DFT results

r2SCAN predicts that Pt3Ga2Bi (Cmcm) has a Re(ε) at 633 nm of -8.0 and an Im(ε) at 633 nm of 15.
r2SCAN gives tetragonal Ru4 Sc5 Zn1 (No. 123) a Re(ε) at 633 nm of 5.0 and an Im(ε) at 633 nm of 11.
r2SCAN gives tetragonal Hf2 In1 Pt2 (No. 127) a Re(ε) at 633 nm of 1.1 and an Im(ε) at 633 nm of 16.
r2SCAN predicts that tetragonal Li1 N1 Sn1 Sr1 (No. 107) has a Re(ε) at 633 nm of 1.9 and an Im(ε) at 633 nm of 2.5.
r2SCAN gives orthorhombic Al2 As1 Rh5 (No. 55) a Re(ε) at 633 nm of 4.2 and an Im(ε) at 633 nm of 30.
r2SCAN gives cubic In1 Ni1 Zn1 Zr1 (No. 216) a Re(ε) at 633 nm of 5.0 and an Im(ε) at 633 nm of 14.
r2SCAN gives HfTa5C4 (C2/m) a Re(ε) at 633 nm of 4.3 and an Im(ε) at 633 nm of 19.
r2SCAN gives tetragonal Pt4 Sr1 Zn8 (No. 139) a Re(ε) at 633 nm of -12 and an Im(ε) at 633 nm of 8.7.
r2SCAN predicts that cubic In2 La1 Y1 (No. 225) has a Re(ε) at 633 nm of -6.6 and an Im(ε) at 633 nm of 24.
r2SCAN predicts that Zr2Pd3Ag (P4mm) has a Re(ε) at 633 nm of 11 and an Im(ε) at 633 nm of 11.
r2SCAN gives orthorhombic Al3 Hf1 Pt2 (No. 26) a Re(ε) at 633 nm of -1.5 and an Im(ε) at 633 nm of 23.
r2SCAN gives tetragonal Hf4 Nb1 Sn3 (No. 140) a Re(ε) at 633 nm of 5.5 and an Im(ε) at 633 nm of 15.
r2SCAN gives tetragonal Mo1 Ru4 Zr5 (No. 123) a Re(ε) at 633 nm of 1.7 and an Im(ε) at 633 nm of 25.
r2SCAN predicts that monoclinic Ru1 Si2 Y1 (No. 11) has a Re(ε) at 633 nm of 5.0 and an Im(ε) at 633 nm of 13.
r2SCAN predicts that monoclinic Ag4 Ga1 In5 (No. 12) has a Re(ε) at 633 nm of -30 and an Im(ε) at 633 nm of 18.
r2SCAN gives orthorhombic Mg1 N1 Zr3 (No. 63) a Re(ε) at 633 nm of -2.5 and an Im(ε) at 633 nm of 22.